With r²SCAN, we obtain for a neutral Mg vacancy (site 2 of 2) in Mg2RhBiO6 (R3) (40-atom cell, from the pure elements) a formation energy of 7.16 eV.
With GGA-PBEsol, we obtain for a neutral vacant As site in Rb₂KAs (P6₃/mmc, #194) (32-atom supercell, referenced to the pure elements) a formation energy of 2.20 eV.
Calculations on a neutral Pd antisite on the Mg site (14-fold site) in Mg₃Pd₄Al (I4/mmm, #139) (32-atom supercell, referenced to the pure elements) with GGA-PBEsol yield a formation energy of 0.71 eV.
With PET-OMat-S (machine-learned potential), we obtain for a neutral vacant Na site (site 3 of 4) in Na₄MgSi₂Se₆ (C2, #5) (26-atom supercell, referenced to the pure elements) a formation energy of 2.18 eV.
Calculations on a neutral Se antisite on the Te site (next to 1 Hf and 2 Ta) in HfTaSe₂Te₂ (P-1, #2) (24-atom supercell, referenced to the pure elements) with vdW-DF-cx (remark: doubtful: it includes the strain energy of another functional's geometry) yield a formation energy of -0.73 eV.
Calculations on a neutral Si antisite on the C site in RbLaSiC₄N₈ (I-4, #82) (30-atom supercell, referenced to the pure elements) with PET-OMat-S (machine-learned potential) yield a formation energy of 0.91 eV.
Calculations on a neutral vacant Ag site (next to 8 Ag, 4 Mg and 2 Y) in MgY₂Ag₅ (I4/mmm, #139) (32-atom supercell, referenced to the pure elements) with SevenNet-l3i5 (machine-learned potential) yield a formation energy of 0.81 eV.
Calculations on a neutral vacant N site (site 1 of 3) in Al₅BN₃As₃ (P3m1, #156) (48-atom supercell, referenced to the pure elements) with MACE-MPA-0 (machine-learned potential) yield a formation energy of 3.75 eV.
Calculations on a neutral native S interstitial in Pt₄S₅Te₃ (Pm, #6) (24-atom supercell, referenced to the pure elements) with r²SCAN-L (remark: doubtful: it includes the strain energy of another functional's geometry) yield a formation energy of 1.44 eV.
With r²SCAN, we obtain for a neutral Zr antisite on the Co site in Zr₂Co₆B (Fm-3m, #225) (36-atom supercell, referenced to the pure elements) a formation energy of 2.09 eV.
Calculations on a neutral vacant Ga site (site 4 of 4) in Ga₂AlP₃ (Pm, #6) (24-atom supercell, referenced to the pure elements) with PET-OMat-S (machine-learned potential) yield a formation energy of 4.30 eV.
With PET-OMat-S (machine-learned potential), we obtain for a neutral Cr antisite on the Nb site (site 3 of 3) in Nb₅Cr (Cmmm, #65) (24-atom cell, Cr-rich growth conditions) a formation energy of 0.45 eV.
With HSE, we obtain for neutral N in an interstitial position in IrCo₆Pt (P-6m2, #187) (24-atom supercell, referenced to the pure elements) (remark: doubtful: it includes the strain energy of another functional's geometry) a formation energy of 0.16 eV.
Calculations on a neutral vacant Li site (4-fold site) in K₂Li₃I₅ (C2/m, #12) (30-atom supercell, referenced to the pure elements) with SOGGA (remark: doubtful: it includes the strain energy of another functional's geometry) yield a formation energy of 3.38 eV.
With MACE-MPA-0 (machine-learned potential), we obtain for a neutral Zr antisite on the Ti site in ZrTiAs₂Te₂ (Imm2, #44) (30-atom supercell, referenced to the pure elements) a formation energy of -0.46 eV.
With HSE, we obtain for neutral C in an interstitial position in ZrCoZnIn (F-43m, #216) (32-atom supercell, referenced to the pure elements) (remark: doubtful: it includes the strain energy of another functional's geometry) a formation energy of -2.93 eV.
Calculations on a neutral vacant Cu site (site 3 of 3) in TiCu₇Al₅ (C2, #5) (26-atom supercell, referenced to the pure elements) with PET-MAD-S 1.6 (machine-learned potential) yield a formation energy of 1.22 eV.
Calculations on a neutral Pt antisite on the Rh site in RhPtGa₄ (P4/mmm, #123) (48-atom supercell, referenced to the pure elements) with HSE (remark: doubtful: it includes the strain energy of another functional's geometry) yield a formation energy of -0.34 eV.
Calculations on a neutral Te vacancy (site 4 of 5) in Mo3VS3Te5 (P1) (24-atom cell, from the pure elements) with r²SCAN+rVV10 yield a formation energy of 1.94 eV.
With LDA, we obtain for a neutral Ga antisite on the Sb site (site 2 of 3) in Ga₄AlAs₂Sb₃ (Cm, #8) (30-atom supercell, referenced to the pure elements) (remark: doubtful: it includes the strain energy of another functional's geometry) a formation energy of 1.38 eV.
With HSE, we obtain for a neutral vacant Si site (site 1 of 2) in TaSi₃C₄ (Amm2, #38) (32-atom supercell, referenced to the pure elements) (remark: doubtful: it includes the strain energy of another functional's geometry) a formation energy of 2.50 eV.
With OFR2, we obtain for a neutral vacant Co site in NbFeCo₄ (F-43m, #216) (24-atom supercell, referenced to the pure elements) (remark: doubtful: it includes the strain energy of another functional's geometry) a formation energy of 1.26 eV.
Calculations on a neutral Ge vacancy (6-fold site) in SnGe3Si2N8 (C2/m) (28-atom cell, from the pure elements) with AM05 (remark: doubtful: it includes the strain energy of another functional's geometry) yield a formation energy of 6.42 eV.
With r²SCAN, we obtain for a neutral vacant Ti site (next to 4 Co, 6 Ti and 4 Zn) in Ti₄CoZn₃ (P4/mmm, #123) (32-atom supercell, referenced to the pure elements) (remark: doubtful: a missing or small moment may come from starting with too little spin, or none) a formation energy of 1.43 eV.
With r²SCAN+rVV10, we obtain for a neutral Al-on-Ag antisite in Ni3AgAl4 (P4/mmm) (32-atom cell, from the pure elements) a formation energy of 0.52 eV.
Calculations on a neutral Ag-on-Pd antisite in LaPd4Ag2 (I4/mmm) (28-atom cell, from the pure elements) with PET-OMat-S (machine-learned potential) yield a formation energy of 0.30 eV.
Calculations on a neutral vacant C site (site 2 of 2) in Zr₅C₄N (Immm, #71) (30-atom supercell, referenced to the pure elements) with OFR2 (remark: doubtful: it includes the strain energy of another functional's geometry) yield a formation energy of 1.57 eV.
Calculations on a neutral vacant Al site (next to 5 Ag, 3 Al and 4 Cu) in Ag₂CuAl₄ (Imm2, #44) (35-atom supercell, referenced to the pure elements) with MACE-MPA-0 (machine-learned potential) yield a formation energy of 0.64 eV.
Calculations on a neutral vacant Ga site (12-fold site) in AgGa₆ (P4/mmm, #123) (28-atom cell, Ga-rich growth conditions) with LDA (remark: doubtful: it includes the strain energy of another functional's geometry) yield a formation energy of 0.40 eV.
With HSE, we obtain for a neutral vacant Ba site (6-fold site) in Ba₄MgAg₂ (P6₃/mmc, #194) (42-atom supercell, referenced to the pure elements) (remark: doubtful: it includes the strain energy of another functional's geometry) a formation energy of 0.49 eV.
With PET-OMat-S (machine-learned potential), we obtain for a neutral B interstitial in HfV2P (Cmcm) (24-atom cell, from the pure elements) a formation energy of -0.21 eV.
Calculations on a neutral vacant Bi site in In₂PBi (I-42d, #122) (32-atom supercell, referenced to the pure elements) with HSE (remark: doubtful: it includes the strain energy of another functional's geometry) yield a formation energy of 2.56 eV.